DFT results

formula, symmetry, method, result
Nb2CuP, P21/m, r2SCAN meta-GGA, computed VBM–CBM gap 0.00 eV
Mg2CrWO6, P1, r²SCAN+U, absolute local spin moment on Cr including SOC 2.45 μ_B; absolute local spin moment on W including SOC 0.39 μ_B
C5H6LiN3O3, P21/c, HSE06 hybrid DFT, computed minimum direct energy gap 3.74 eV; computed E_gap with SO coupling 3.61 eV
Ca2PtGeSi2, Fmmm, r2SCAN meta-GGA, electron occupation of the 5d subshell per platinum atom 9.2; mean energy of the filled platinum 5d states measured from the Fermi level -3.52 eV; electron occupation of the 4s subshell per germanium atom 1.5; mean energy of the filled germanium 4s states measured from the Fermi level -8.88 eV; electron occupation of the 4p subshell per germanium atom 3.4; mean energy of the filled germanium 4p states measured from the Fermi level -2.97 eV
V2B, Fddd, r2SCAN meta-GGA, mean atomic volume 10.4 Å³ per atom
Sc6AgTe2, Pnma, r2SCAN meta-GGA, saturation magnetization 0.043 T; spin polarisation at the Fermi level 0.0 %
Na3Ga(HPO4)(PO4)(OH), C2/m, r2SCAN meta-GGA, electronic band gap at the r2SCAN level without SOC 4.92 eV
LaAu2InSn, P4/nmm, r2SCAN meta-GGA, theoretical density 10.5 g/cm³
Cs2BaP2O6, R-3m, r2SCAN meta-GGA, shear modulus G 20.4 GPa; tensile modulus 54.7 GPa; transverse contraction ratio 0.34; theoretical density 4.41 g/cm³; bulk modulus 55.9 GPa; universal elastic anisotropy (AU) 1.5
LiCdNp2O8, C2/m, HSE06 hybrid DFT, size of the largest magnetic moment inside any neptunium atomic sphere 0.89 μ_B
SrPtAs, P-6m2, r2SCAN meta-GGA, CIE L* 76; CIE a* 1; b* 20; CIELAB chroma C* 20
SrAgSn, Pnma, r2SCAN meta-GGA, resistivity–mean free path product along the worst axis 34.7 ×10⁻¹⁶ Ω m²
Y2Ga2GeSi, Amm2, r2SCAN meta-GGA, elastic constant C11 173 GPa; elastic constant C12 39.2 GPa; elastic constant C13 44.3 GPa; elastic constant C22 152 GPa; elastic constant C23 58.0 GPa; elastic constant C33 138 GPa
Ca3Ni8Cu, R3m, r2SCAN meta-GGA, mean atomic volume 14.1 Å³ per atom
SrZnBi2, I4/mmm, r²SCAN+rVV10, elastic constant C11 86.5 GPa; elastic constant C12 35.2 GPa; elastic constant C13 23.1 GPa; elastic constant C33 44.8 GPa; elastic constant C44 18.2 GPa; elastic constant C66 39.0 GPa
Nb3Si(PO4)6, R3, r2SCAN meta-GGA, mean net atomic charge of Nb from Bader analysis 2.92 e; mean net atomic charge of Si from Bader analysis 3.41 e; mean net atomic charge of P from Bader analysis 3.93 e; mean net atomic charge of O from Bader analysis -1.49 e